Formula, Space group, Case, Method, Result
Pb5Sn5S6Te4, No. 8, -1.2% biaxial strain parallel to (100), DFT (PBEsol), "energy relative to the unstrained cell 3.009 meV/atom; mean in-plane stress, positive in tension -1.431 GPa"
BaSrZr2O6, No. 225, +0.8% biaxial strain parallel to (111), DFT (PBEsol), "energy relative to the unstrained cell 1.524 meV/atom; mean in-plane stress, positive in tension 2.311 GPa"
CuAu-ordered Ga2PAs, -, +1% biaxial strain parallel to (001), PET-OMAD-S (machine-learned potential), "energy relative to the unstrained cell 1.439 meV/atom; mean in-plane stress, positive in tension 1.069 GPa"
SnSSe, -, "two-dimensional structure, uniaxial ΔL/L0 = -1.5% along the in-plane direction orthogonal to a shortest lattice vector", DFT (PBE), "energy relative to the unstrained cell 1.960 meV/atom; uniaxial stress, positive in tension -0.938 N/m"
TiPBr, P3m1, "-1.5% biaxial strain in the (0001) plane, other dimensions held", MACE-MPA-0+D3(BJ) (machine-learned potential), "energy relative to the unstrained cell 2.984 meV/atom; mean in-plane stress, positive in tension -1.468 GPa"
titanium(IV) oxide(B), -, +2.4% biaxial strain parallel to (010), DFT (PBEsol), "energy relative to the unstrained cell 12.67 meV/atom; mean in-plane stress, positive in tension 7.050 GPa"
pyrochlore La2Ti2O7, Fd-3m, +1% biaxial strain in the (001) plane, PET-OMAD-S (machine-learned potential), "energy relative to the unstrained cell 2.065 meV/atom; mean in-plane stress, positive in tension 2.240 GPa"
Bi2WO6 (bismuth tungsten oxide), No. 64, under uniaxial strain of +2% in the [001] direction, DFT (r2SCAN), "energy relative to the unstrained cell 3.598 meV/atom; uniaxial stress, positive in tension 4.306 GPa"